DFT results

Co3Au in Pm-3m by MACE-MPA-0 (machine-learned potential) → B0 180 GPa
B4PN3 in P-43m, No. 215 by DFT (PBEsol) → B0 283 GPa